DFT results

Task: estimate the r²SCAN result for Al2NP (space group R3m) (remark: without LO-TO splitting).
Answer: maximum zone-center phonon frequency (no LO-TO splitting) 658 cm^-1

Task: estimate the HSE06@PBE result for AlBN₂ (space group Cm) (+1% biaxial strain parallel to (001)).
Answer: theoretical band gap 3.74 eV

Q: What does GGA-PBE give for MgCdS2 (space group P3m1)?
A: The unit-cell parameter a is 4.123 angstrom, the unit-cell parameter c is 6.674 angstrom, the density ρ is 3.395 g/cc, the nearest-neighbor distance averaged over all atoms is 2.494 angstrom, the shortest Cd–neighbor distance in the first coordination shell is 2.549 angstrom and the distance from Cd to its farthest first-shell neighbor is 2.569 angstrom.

Q: What does GGA-PBE give for OsAs2 (space group Pnnm) (on the lattice of FeAs2)?
A: The elastic-constant Debye temperature T_D is 465.6 K.

Task: estimate the GGA-PBEsol result for Rb₂CaHfSe₄ (space group C2/m) (+2.4% uniaxial strain parallel to [100]).
Answer: E_strained − E_unstrained 2.825 meV/atom and tension-positive uniaxial stress 1.367 GPa

Task: estimate the r2SCAN+D3(BJ)-ATM result for rock-salt TiN (space group Fm-3m) (+1% uniaxial strain along [001]).
Answer: lowest optical phonon frequency at Γ (imaginary shown as negative) 501.1 cm^-1

Q: What does r²SCAN give for Zr₃N₂O₃ (space group Cmc2₁) (-1.5% biaxial strain parallel to (001))?
A: The direction-averaged hole mass m_h (harmonic mean) is 1.683 m_e and the mean in-plane stress (negative in compression) is -5.852 GPa.

Q: What does GGA-PBEsol give for ordered Sn₀.₅Si₀.₅O₂ (space group P2) (-4.5% uniaxial strain parallel to [010])?
A: The distance from Si to its farthest first-shell neighbor is 1.648 angstrom and the average strain perpendicular to the loading direction is 0.917 %.